Simulation summary

LDA gives a (11-20)-oriented surface of MgBeSe2 [P3m1] (slab thickness = 11.6 Å) (remark: doubtful: it includes the strain energy of another functional's geometry) a specific surface energy of 0.4 J/m^2. BLYP predicts that a (110)-oriented surface of V5Cr4Ni [P4/mmm] (slab thickness = 4.1 Å) (remark: doubtful: it includes the strain energy of another functional's geometry) has a specific surface energy of 2.3 J/m^2. HSE06 gives a (100)-oriented surface of Ta3Ge2 [P4/mbm] (slab thickness = 3.4 Å) (remark: doubtful: it includes the strain energy of another functional's geometry) a specific surface energy of 2.5 J/m^2. HSE06 gives the (110) surface of ZrMnRh2 [Fm-3m] (8.9 Å film) (remark: doubtful: it includes the strain energy of another functional's geometry) a specific surface energy of 2.0 J/m^2. HISS predicts that a (010)-oriented surface of YScInN3 [Pmmn] (slab thickness = 9.4 Å) (remark: doubtful: it includes the strain energy of another functional's geometry) has a specific surface energy of 1.1 J/m^2. N12 predicts that a (11-20)-oriented surface of V4ZnC2S [P-6m2] (slab thickness = 7.5 Å) (remark: doubtful: it includes the strain energy of another functional's geometry) has a specific surface energy of 2.5 J/m^2. PBEsol predicts that a (100)-oriented surface of BaAg2GaGe [P4/nmm] (slab thickness = 6.8 Å) has a specific surface energy of 0.9 J/m^2. r2SCAN predicts that the (11-20) surface of Au3Cu [R-3m] (4.3 Å film) has a specific surface energy of 1.2 J/m^2. HSE06 predicts that a (100)-oriented surface of Mg3WRh4 [I4/mmm] (slab thickness = 4.3 Å) (remark: doubtful: it includes the strain energy of another functional's geometry) has a specific surface energy of 1.7 J/m^2. SevenNet-0 (machine-learned potential) predicts that a (11-20)-oriented surface of NiAgCu4Al2 [R3m] (slab thickness = 10.3 Å) has a specific surface energy of 1.1 J/m^2. optPBE-vdW predicts that a (001)-oriented surface of BaTiO3 [C2/m] (slab thickness = 12.1 Å) (remark: doubtful: it includes the strain energy of another functional's geometry) has a specific surface energy of 0.8 J/m^2. BLYP predicts that a (11-20)-oriented surface of Hf2GaN [R-3m] (slab thickness = 9.5 Å) (remark: doubtful: it includes the strain energy of another functional's geometry) has a specific surface energy of 1.5 J/m^2.